| Crystal | Symmetry | System | Method | Remark | A_iso(²⁹Si) [MHz] | Axial spin-dipolar term b of the ²⁹Si A-tensor (A∥ = a_iso + 2b) [MHz] |
|---|---|---|---|---|---|---|
| diamond cubic Si | Fd-3m | Ga on Si's site next to S on Si's site, charge 0, spin 1/2, about C3v symmetry, nucleus: Si with 4 Si at 2.36 Å, 5.88 Å from the atom with the most spin, mean of 3 alike | r2SCAN on HSE06 geometries | probably depends on the cell's size; the isotropic part lacks core polarization | -16.3 | -0.29 |
| 3C-SiC | F-43m | substitutional B impurity at the Si site complexed with a substitutional B impurity at the Si site, 3C polytype, charge -1, spin 1/2, about Cs symmetry, nucleus: Si with 4 C at 1.87 to 1.90 Å, 1.87 Å from the atom with the most spin, mean of 2 alike | HSE | the isotropic part lacks core polarization | 28.1 | 0.99 |